Simulation summary

| Formula | Space group | System | Theory | Remark | Quadrupolar coupling constant χ of oxygen-17 [MHz] | Voronoi spin population of the atom [electrons] |
|---|---|---|---|---|---|---|
| corundum (alumina) | - | Al-site Nb, charge +1, spin 1/2, about C1 symmetry, nucleus: O with 3 Al at 1.84 to 2.01 Å and 1 Nb at 1.99 Å, 1.99 Å from the atom with the most spin | r2SCAN on HSE06 geometries | - | 1.75 | 0.062 |
| α-quartz GeO2 | P3121 | N on O's site next to N on O's site, charge -1, spin 1/2, about C1 symmetry, nucleus: O with 2 Ge at 1.72 to 1.79 Å, 5.78 Å from the atom with the most spin | r2SCAN on HSE06 geometries | this charge is never the stable one | -7.79 | 0.007 |